DFT results

Within rev-vdW-DF2, the band of the wag of CH2 bonded to C and O (mixed with the umbrella of CH3 bonded to C; 3 modes per cell) at the reacting site after the step O-H* + Si(OEt)4 → O-Si(OEt)3* + EtOH on amorphous InGaZnO4 with 6.9 OH/nm² (1.2 nm² cell) (remark: such values missed their lab check in r2SCAN+rVV10; one small patch, and a learned potential made the glass; the product may have lower forms) is found to have an ω_harm (intensity-weighted mean) of 1362 1/cm.
An O atom (bonded to 4 In; to 3 In without the defect; 3.42 Å from the defect) at interstitial H (charge -1; as H on metal; nearest metals In at 1.9 Å, In at 1.9 Å, In at 2.4 Å, In at 3.1 Å and In at 3.2 Å) in amorphous In-Ga-O with In:Ga = 3:1 was studied in r²SCAN (remark: not checked against measurements; a learned potential made the glass; usually not the lowest form at this charge; without the cell's charged background, about 0.2 eV higher per unit of positive charge; with the core hole its sign may differ), where its ΔEB(O 1s, initial state) with respect to the pristine-film O average equals -0.45 eV and its initial-state O 1s core-level binding energy shift relative to the same atom in the defect-free structure equals -0.28 eV.
Within PBE0-D3(BJ)/SMD//B3LYP-D4, the aqueous cleavage of the Si-P bond of Si(OH)3-PH2 (a cluster model of phosphorus-doped silicon) by HF2⁻ (3 further explicit waters, etchant at 1 mol/L, associative path) (remark: this method missed its lab check; the change with temperature is unreliable) is found to have a log10 of the pseudo-first-order Eyring rate constant per bond in s⁻¹ at 80 °C and 1 mol/L etchant of 3.6.
adsorbed SiH2CH3 on tetragonal WSi2(112) (Si termination, Si precoverage 14.5 nm⁻²) (1.24 nm² cell) was studied in r2SCAN+rVV10//rev-vdW-DF2 (remark: the same calculation in rev-vdW-DF2 missed its lab check on clean surfaces; the search may have missed a lower arrangement of the layer), where its ΔE_form with CH4, SiH4 and H2 gases as the energy reference equals -0.82 eV.
An ordered alloy with chromium at a site fraction x = 1/16 on the molybdenum sublattice of Mo (Im-3m) (neutral Mo15Cr cell of symmetry Pm-3m) was studied in RPBE, where its mean lattice parameter ⟨a⟩ (host-cell basis) equals 3.160 Å.
Within r2SCAN+rVV10, a surface Ge atom (bonded to 2 Si and Ge, and to Hf of the adsorbate; 0.2 Å below the adsorbate-free surface's top heavy atom; one of 2 alike) beside intact adsorbed HfCl4 on bare Si0.5Ge0.5(100) in the p(2×2) buckled-dimer reconstruction (coverage 0.82 per nm²) (remark: one random arrangement of the alloy) is found to have a shortest Ge-Si bond distance of 2.44 Å, a longest Ge-Si bond distance of 2.46 Å, a bonded Ge–Ge distance of 2.51 Å and a r(Ge_surf–Hf_ads) of 2.98 Å.
A Si atom (in C4H12NSi; bonded to 2 H and N, and to O of the surface) of the adsorbed product of the step SiH2(NEt2)2 → SiH2(NEt2)* + NEt2* on bare wurtzite ZnO(10-10) (coverage 0.75 per nm²) was studied in HSE06 ΔSCF on r2SCAN+rVV10 geometries (remark: not checked against measurements; the product may have lower forms), where its shift in Si 2p3/2 binding energy from Si bonded to 2 H and 2 N in gas-phase SiH2(NEt2)2 equals 0.84 eV.
Sn at the Σ5 [001] symmetric tilt grain boundary with (310) boundary plane in fcc Ir (substituting for Ir, 1.07 solute atoms per nm²) was studied in PBEsol + spin-orbit coupling + Landauer transport (remark: the same calculation in r2SCAN missed its lab check on pure metals' clean boundaries; may not be converged), where its excess specific resistance relative to the clean boundary equals -0.002 fΩ m², its area-specific resistance equals 0.824 fΩ m², its mean electron reflection probability equals 61.7 % and its ballistic Landauer conductance per unit area equals 0.7485 ×10¹⁵ S/m².
An O atom (bonded to 2 Ga and 1 Zn; 3.73 Å from the defect) at an O vacancy holding two H (charge 0; as two H on metals; the missing O was bonded to 2 Ga and 1 Zn; nearest metals Ga at 1.7 Å, Ga at 1.9 Å, Zn at 2.0 Å, Zn at 3.0 Å and Ga at 3.1 Å) in amorphous Ga-Zn-O with Ga:Zn = 2:1 was studied in r²SCAN (remark: such values missed their lab check; a learned potential made the glass), where its ¹⁷O quadrupolar coupling constant C_Q equals 5.31 MHz and its EFG tensor asymmetry equals 0.20.
Within transition-state theory on HSE06-D3(BJ)//r2SCAN+rVV10, the etch step SF4(g) → 2 F (each on 1 In) + SF2 (on 1 P) (SF4 breaking its S-F bond) on clean InP(110) (1.47 nm² cell) (remark: not checked against measurements; the saddle may be that of another motion) is found to have a base-10 logarithm of the forward rate per unoccupied site in s⁻¹, from the gas at 1 Torr, 600 °C of 3.7, a log10(k/s⁻¹) from the start of the reaction path at 25 °C of 9.2, a log10(k/s⁻¹) from the start of the reaction path at 250 °C of 10.5 and a log10(k/s⁻¹) from the start of the reaction path at 600 °C of 11.2.
Within LAK ΔSCF on r2SCAN geometries, an O atom (neighbours Ga at 1.79 Å (which has 4 O), Zn at 1.99 Å (5 O), In at 2.17 Å (6 O); 3.92 Å from the defect) at an O vacancy (charge 0; the missing O was bonded to 2 In, 1 Ga and 1 Zn; nearest metals In at 1.7 Å, Ga at 1.8 Å, Zn at 2.2 Å, In at 2.4 Å and In at 3.4 Å) in non-crystalline In–Ga–Zn oxide with [In]:[Ga]:[Zn] = 3:2:1 (remark: not checked against measurements; a learned potential made the glass) is found to have a core-electron binding energy shift ΔCEBE of O 1s from the O mean in the defect-free film of -0.34 eV.
substitutional Ni on the Al site at the Σ5 (310)[001] symmetric tilt grain boundary in L1₂-ordered Al3Sc (substituting on the most compressed Al site, one solute atom per 1.06 nm²) was studied in r²SCAN (remark: not checked against measurements), where its solute binding energy relative to a substitutional site in bulk Al3Sc, negative if bound equals -0.65 eV.
Co on Hf's site in HfZrO4 (P-1) (an ordered alloy) was studied in DD-RSH-CAM, where its nearest-neighbour Co–O distance, charge state +2 equals 1.78 Å, its off-center distance of the Co dopant, charge state +2 equals 0.65 Å, its nearest-neighbour Co–O distance, charge state 0 equals 1.87 Å, its off-center distance of the Co dopant, charge state 0 equals 0.34 Å, its nearest-neighbour Co–O distance, charge state -1 equals 1.88 Å and its off-center distance of the Co dopant, charge state -1 equals 0.21 Å.
Zn migration by the vacancy mechanism in MoN (Pnma) (on Mo's site, paired with a vacancy of Mo, axes b < c < a) was studied in optB86b-vdW on r2SCAN geometries (remark: the same calculation in r2SCAN missed its lab check; the perfect host can distort, which makes this less sure; a structure wasn't relaxed in its final electronic state), where its Ea for diffusion at constant cv equals 2.91 eV.
the reaction Rh(MeCp)(chd)* → Rh(cyclo[C(CH2)CHCHCHCH])(chd)* + H* on Rh(100) (chd: 1,3-cyclohexadiene) was studied in harmonic transition-state theory on RPBE//rev-vdW-DF2, where its log10 of the reaction probability per gas-surface collision at 300 °C equals -9.0.
A pair made of a substitutional Se atom and a substitutional Sb atom (Se_Si–Sb_Si) in Si (in its lowest form at each charge) was studied in DD-r2SCAN (remark: the pair may not be bound), where its (2+/1+) thermodynamic transition level above the valence band edge equals 0.02 eV, its shift per unit pressure of the (+2/+1) defect level measured from the valence band edge, ET − EV equals -13 meV/GPa and its d(EC − ET)/dp, +2/+1 level equals -4 meV/GPa.
A Nb dopant on a Ga site (Nb_Ga) in monoclinic Ga2O3 (charge +1, spin 1/2, on the Ga site with 6 O at a mean 2.00 Å, about Cs symmetry, nucleus: O with 3 Ga at 1.88 to 2.08 Å and 1 Nb at 2.14 Å, 2.14 Å from the atom with the most spin, mean of 2 alike) was studied in DD-PBE0 on HSE06 geometries, where its ¹⁷O Fermi contact term equals 0.20 MHz, its electron–nuclear dipolar coupling constant T for ¹⁷O (A∥ = A_iso + 2T) equals -2.51 MHz, its quadrupolar coupling constant χ of oxygen-17 equals -2.53 MHz and its site spin magnetisation (Voronoi-cell integration) equals 0.033 electrons.
the reaction CH3C(CH2)CH2* → tmm* + H* on Al-terminated Ni2Al3(10-11) (tmm: trimethylenemethane) was studied in optB88-vdW//rev-vdW-DF2 (remark: not checked against measurements), where its energy of reaction with all species adsorbed separately equals -0.54 eV.
Within r2SCAN ΔSCF on r2SCAN+rVV10 geometries, a C atom (bonded to H and 2 C, and to 2 W of the surface; one of 3 alike) of intact adsorbed HfCp(NMe2)3 on bare W(110) (coverage 0.88 per nm²) (remark: its lab check passed, but had no case like this; partly dissociated, with a bond stretched by over 18%) is found to have a binding energy of the C 1s photoemission line (zero at the Fermi level, calibrated using one measured line) of 284.16 eV.
Within B3LYP-D4/C-PCM, the transition state in the aqueous cleavage of the Ge-H bond of GeH2(SiH3)-H (a cluster model of SiGe) by acid hydrolysis with H3O⁺ (3 further explicit waters, etchant at 1 mol/L, direct path with no adduct; at this point: Ge-O forms, Ge-H breaks and 2 H transfers) is found to have a Ge–H_LG distance (LG: leaving group) of 1.796 Å, a magnitude of the imaginary vibrational frequency of 725 1/cm, an incipient Ge–O bond length of 2.304 Å and an entering group–reaction centre–leaving group angle of 175 deg.
InGaZnO4:W (R3m) at a doping concentration of 4.9×10²⁰ cm⁻³ (4% of In replaced) (crystal with Ga and Zn in separate layers, periodic array of neutral dopants, at the undoped r2SCAN lattice, site symmetry 3m, no spin-orbit coupling) was studied in LAK on r2SCAN geometries (remark: the same calculation in HSE06 missed its lab check; dopant states pin the Fermi level, so the carrier count is an estimate), where its calculated doping-induced band gap change between the host-like band edges equals 0.003 eV.
Within HSE06 ΔSCF, a Ga atom (bonded to 3 N at 1.85 to 1.88 Å; 2.4 Å from the defect's centre; 3.3 Å into the GaN from the interface) at an N vacancy (charge +3; 4.4 Å into the GaN from the interface) in a stack of SiO2 on GaN(1-100) (remark: atoms' shifts narrowly missed their lab check; one small model of the interface) is found to have an EB(Ga 2p, with defect) − EB(Ga 2p, same atom without defect) of 2.21 eV.
A C atom (bonded to O and 2 C) of intact adsorbed hexafluoroacetylacetone (enol) on clean In0.5Ga0.5As(110) (coverage 0.69 per nm²) was studied in r2SCAN ΔSCF on r2SCAN+rVV10 geometries (remark: not checked against measurements; the alloy is an ordered stand-in; less sure, as electrons probably drifted into a level that the hole pulls down), where its relative C 1s binding energy (zero at C bonded to O and 2 C in Hhfac vapour, 1.23, 1.43 and 1.54 Å from the neighbouring heavy atoms) equals -3.47 eV and its final-state (screening) part of the C 1s shift (relative to C bonded to O and 2 C in gaseous Hhfac, 1.23, 1.43 and 1.54 Å from its heavy neighbours) equals -2.20 eV.
Within r²SCAN, Al on La's site next to Ge on La's site in hexagonal La2O3 (P-3m1) (charge -3, at a 4-fold site of O, C1 symmetry, local vibrational mode: the 2nd highest of 4, mainly a stretch of O-Al) (remark: its lab check passed, but had no case like this) is found to have a Δω_harm (¹⁶O → ¹⁸O at an O site 1.79 Å from the defect Al) of -23.8 1/cm.
Within r²SCAN, rhenium impurity atoms dissolved in HfC (Fm-3m) (rich limits set by the pure elements or spontaneous vacancies, ignoring other compounds) (remark: not checked against measurements) is found to have an equilibrium activation energy for diffusion by the interstitial mechanism, relative to its most stable site (Hf-rich limit) of 8.07 eV and an equilibrium activation energy for diffusion by the interstitial mechanism, relative to its most stable site (C-rich limit) of 9.52 eV.
Within PBEsol on HSE06 geometries, a pair made of interstitial O and a Hf dopant on an Y site (O_i–Hf_Y) in bixbyite Y2O3 (charge 0, spin 1/2, on the Y site with 6 O at a mean 2.28 Å, about C1 symmetry, nucleus: O with 1 O at 2.16 Å, 1 Hf at 2.18 Å and 3 Y at 2.27 to 2.49 Å, 2.16 Å from the atom with the most spin) (remark: this charge is never the stable one) is found to have a ¹⁷O Fermi contact term of -50.0 MHz, an electron–nuclear dipolar coupling constant T for ¹⁷O (A∥ = A_iso + 2T) of -53.1 MHz, a quadrupolar coupling constant χ of oxygen-17 of -4.76 MHz and a site spin magnetisation (Voronoi-cell integration) of 0.347 electrons.
Within HSE, a pair made of a B dopant on a Si site and an Al dopant on a Si site (B_Si–Al_Si) in zircon-type HfSiO4 (charge -1, spin 1/2, about Cs symmetry, nucleus: O with 1 B at 1.62 Å and 2 Hf at 2.31 to 2.36 Å, with the most spin) is found to have an integrated p spin density inside the atomic PAW sphere of 0.679 electrons.
Within HSE06 ΔSCF on r2SCAN+rVV10 geometries, an O atom (in COS; bonded to C, and to Hf of the surface; accepting an H bond from O) of reacted COS (turned into CHO2S (with OH from the slab, on Hf)) on OH-terminated m-HfO2(-111) (terminal OH: 2.3 nm⁻², bridging OH: 2.3 nm⁻²) (coverage 0.76 per nm²) (remark: its lab check passed, but had no case like this; other products may be lower) is found to have a BE(O 1s) relative to E_vac of the surface prior to adsorption (single-line experimental calibration) of 537.51 eV and a binding energy offset of the oxygen 1s photoemission peak from the substrate's own peak of 2.32 eV.
One impact of a neutral 25 eV Ar atom on low-quartz SiO2(0001) with 2.8 HCl per nm² in addition to 9.7 geminal silanols per nm² (incident along the normal, on a line that passes 1.88 Å from Cl 2.1 Å above the top and 0.48 Å from H 0.6 Å above the top, slab at 0 K) was studied in r2SCAN molecular dynamics (remark: not checked against measurements; one trajectory, not a mean), where its exit angle of the HCl (loose before the impact) ejected from the front (from the normal, the lower of its 2 distinct values) equals 52 degrees, its exit angle of the HCl (loose before the impact) ejected from the front (from the normal, the higher of its 2 distinct values) equals 60 degrees, its exit angle of the scattered Ar from the surface normal equals 33 deg and its Ar scattering angle on reflection (0 = undeflected) equals 147 deg.
N diffusion along the coincidence interface of Mo(110) with bcc Ta(110) (matched at 9:8 surface cells, rotated by 19.5°, Ta strained by 1.1% and 1.1%) was studied in GGA-PBEsol (remark: the same calculation in r2SCAN missed its lab check; an idealized interface; metastable, as the host can rebuild around the defect; the defect probably lies lower away from the interface; an atom of the conductor has entered the other material), where its [-111] diffusion activation energy, migration plus any defect formation equals 1.35 eV, its [1-12] diffusion activation energy, migration plus any defect formation equals 1.38 eV, its activation energy in the easiest direction minus the bulk value equals 0.55 eV and its segregation-corrected activation energy difference, Qgb + E_seg − Q_bulk (easiest direction) equals -1.34 eV.
Within r²SCAN, an O dangling bond (backed by one Si) with added F near the interface of SiO2 on Si(001) (model 3) (5.4 Å into the amorphous SiO2 from interface 1) (remark: one site in one model; the site was built around H, so may be tight; a lower structure may be missing; the passivant doesn't stay bonded at the defect; the defect moves or rebonds away from this site; not checked against measurements) is found to have a passivation energy E_pass vs. molecular F2 (EF = Ev + Eg/2 of Si, exothermic if negative) of -1.75 eV and a reaction energy for passivation by HF with release of 1/2 H2 (EF at Si mid-gap, negative = exothermic) of 1.06 eV.
Within r2SCAN+rVV10, a surface O atom (bonded to 3 Zr, and to B of the adsorbate; 0.8 Å below the adsorbate-free surface's top heavy atom) beside intact adsorbed BCl3 on hydroxylated (-111) surface of monoclinic ZrO2 with 4.5 bridging OH groups per nm² (coverage 0.75 per nm²) (remark: a bond of the surface opens) is found to have a shortest O-Zr bond distance of 2.36 Å, a longest O-Zr bond distance of 2.39 Å and a r(O_surf–B_ads) of 1.40 Å.